First-principles data

W on Hf's site in monoclinic HfO2 in P21/c (charge -1, spin 3/2, about C1 symmetry, nucleus: Hf with 7 O at 2.05 to 2.26 Å, 3.37 Å from the atom with the most spin) was studied in DD-PBE0 on HSE06 geometries, where its local spin population from Voronoi analysis equals 0.006 electrons.